Calculations on electrons as charge carriers in tetragonal lead tellurite with HSE06 + spin-orbit coupling yield a highest power factor over relaxation time (300 K) of 9.8 ×10¹⁰ W/(m K² s), a highest power factor over relaxation time (600 K) of 25 ×10¹⁰ W/(m K² s) and a highest power factor over relaxation time (900 K) of 38 ×10¹⁰ W/(m K² s).